Calculated properties

Calculations on a (110) slab of Na4GaI5 in C2/m, #12 (t_film = 8.6 Å) with vdW-DF2 (remark: doubtful: it includes the strain energy of another functional's geometry) yield a surface energy σ of 0.32 J/m^2.
Calculations on the (10-10) surface of Ca2PbBr6 in P-31m (6.3 Å film) with LDA (remark: doubtful: it includes the strain energy of another functional's geometry) yield a surface energy σ of 0.47 J/m^2.
With LDA, we obtain for a (10-10) slab of Y3PtAu2In3 in P-62m, #189 (t_film = 13.3 Å) (remark: doubtful: it includes the strain energy of another functional's geometry) a surface energy σ of 1.60 J/m^2.
With PBEsol, we obtain for the (11-20) surface of LuBiO3 in R3c (5.9 Å film) a surface energy σ of 0.74 J/m^2.
Calculations on the (10-10) surface of Pd6SnSb2 in P-62m (19.3 Å film) with r2SCAN yield a surface energy σ of 1.03 J/m^2.
With rev-vdW-DF2, we obtain for a (100) slab of Ca3Ag2Zn in Cmmm, #65 (t_film = 5.1 Å) (remark: doubtful: it includes the strain energy of another functional's geometry) a surface energy σ of 0.71 J/m^2.
Calculations on a (100) slab of SnHg3S4 in I-42m, #121 (t_film = 12.0 Å) with PET-OMat-S (machine-learned potential) yield a surface energy σ of 0.15 J/m^2.
Calculations on a (10-10) slab of RuCu2Al6 in P-3m1, #164 (t_film = 10.5 Å) with r2SCAN yield a surface energy σ of 1.67 J/m^2.